{"compound": "CaNiAs", "space_group": "P63/mmc", "method": "r²SCAN + SOC", "mL(Ni) with spins along the c direction [μB]": 0.024, "m_orb(Ni) for M ∥ a [μB]": 0.026}
{"compound": "Mn2Rh3Pt4", "space_group": "C2/m", "method": "r2SCAN", "Fermi-level DOS projected onto Mn 3d orbitals (per eV per Mn atom)": 0.31, "Fermi-level DOS projected onto Rh 4d orbitals (per eV per Rh atom)": 1.47, "Fermi-level DOS projected onto Pt 5d orbitals (per eV per Pt atom)": 0.75}